intermetallic VRe [Pm-3m, no. 221] | HSE06 (remark: doubtful: it includes the strain energy of another functional's geometry) | ΔE (vs. Imma phase): -48.66 meV/atom